We ran DFT-HSE06 on YLu$_{3}$Zn$_{2}$In$_{2}$ in I4mm and found that its v$_{L}$ (polycrystal) is 3.660 km/s, its transverse acoustic velocity v$_{T}$ in polycrystalline form is 2.100 km/s and its elastic Debye temperature θ$_{D}$ is 242.0 K. We ran DFT-PBEsol on In2Al2PSb2As in C2 and found that its v$_{L}$ (polycrystal) is 4.499 km/s, its transverse acoustic velocity v$_{T}$ in polycrystalline form is 2.465 km/s and its elastic Debye temperature θ$_{D}$ is 270.9 K. We ran MACE-MPA-0 (machine-learned potential) on ScPt$_{7}$ in Fm$\bar{3}$m and found that its v$_{L}$ (polycrystal) is 4.037 km/s, its transverse acoustic velocity v$_{T}$ in polycrystalline form is 1.853 km/s and its elastic Debye temperature θ$_{D}$ is 247.0 K. When GaB$_{3}$N$_{4}$ in P$\bar{4}$3m is calculated with PET-OMAD-S (machine-learned potential), the v$_{L}$ (polycrystal) is 11.52 km/s, the transverse acoustic velocity v$_{T}$ in polycrystalline form is 7.035 km/s and the elastic Debye temperature θ$_{D}$ is 1202 K.